DFT results

1. interstitial H in a non-crystalline In-Ga-Zn mixed oxide (In:Ga:Zn = 1:2:1 by moles of metal), mean over 4 sites with 1 In + 1 Zn around the site, Fermi level at the conduction band minimum, against ½H2: HSE06 hybrid DFT (remark: a learned potential made the glass; not checked against measurements) formation energy (charge -1, counting only the hydride at -1) 1.15 eV
2. H-transfer step from adsorbed CH2OH to the Ru(10-15) surface, CH2OH* → CHOH* + H*: r2SCAN+rVV10//rev-vdW-DF2 (remark: not checked against measurements) reaction energy (each species adsorbed separately) -0.16 eV
3. rutile TiO2 with 1 Ge for Ti in 8 formula units, stress-free, space group C2/m, the ideal rutile cell's axes a ≤ b: r2SCAN+rVV10 (remark: not checked against measurements) lattice constant a 4.564 Å, lattice constant b 4.564 Å, lattice constant c 2.945 Å, volume per formula unit 30.67 Å³, largest deviation of a cell angle from 90° 0.2 degrees
4. anatase-phase TiO2 with 1 Ti replaced by V and 1 O replaced by N in a cell of 8 formula units, lowest-energy configuration found, relaxed at zero stress, space group Cm, ideal anatase axes a ≤ b, single domain, clamped, 0 K: r2SCAN+rVV10 with PBEsol's Born charges and ε∞ (remark: this method missed its lab check) mean static permittivity 45.0, static permittivity along a 52.3, static permittivity along b 53.8, static permittivity along c 28.9